DFT results

We ran PBEsol on the ScInS2 (11-20) surface in #194 (d_slab = 9.2 Å) and found that its γ_surf is 0.68 J/m².